First-principles data

calcium pyrophosphate (#12) by MACE-MPA-0+D3(BJ) (machine-learned potential) (remark: without LO-TO splitting) -> highest phonon wavenumber at q = 0 (without LO–TO splitting) 1055 cm-1